Calculated properties

formula; space group; system; functional; remark; result
Al2YLuO6; P4/mmm, #123; on the lattice of LaYAl2O6; r2SCAN meta-GGA; -; harmonic mean of the directional hole effective masses 0.781 mₑ
Pb2SbNbO6; Amm2, #38; +1.6% biaxial strain in the (001) plane; DFT (PBEsol); doubtful; harmonic mean of the directional hole effective masses 0.981 mₑ
Sn2S3Se; Pm; +2% biaxial strain in the (100) plane; DFT-LDA; -; "harmonic mean of the directional hole effective masses 0.493 mₑ; total energy per atom referenced to zero strain 7.550 meV atom⁻¹; average in-plane stress (tensile positive) 2.589 GPa"
ZnCdMgO3; Cm, #8; +0.5% biaxial strain in the (001) plane; DFT-LDA; -; "harmonic mean of the directional hole effective masses 0.530 mₑ; total energy per atom referenced to zero strain 0.274 meV atom⁻¹; average in-plane stress (tensile positive) 0.683 GPa"